Simulation summary

| Formula | Case | Method | Remark | O 1s XPS binding energy referred to the vacuum level of the surface before adsorption and calibrated to a single measured peak [eV] | ΔBE(O 1s) vs. the substrate peak [eV] |
|---|---|---|---|---|---|
| OH-terminated α-cristobalite SiO2(101) bearing 4.9 single Si–OH groups per square nanometer | surface O atom (bonded to Si, and to Zr of the adsorbate; 0.4 Å below the adsorbate-free surface's top heavy atom) beside the adsorbed product of the step O-Zr(NMe2)3* + H2O → O-Zr(NMe2)2(OH)* + HNMe2 (earlier: Zr(NMe2)4 binds at O-H and loses NMe2 as HNMe2), adsorbed at an areal density of 0.61/nm² | PBEsol ΔSCF on r2SCAN+rVV10 geometries | its lab check passed, but had no case like this; the product may have lower forms | 536.86 | -1.08 |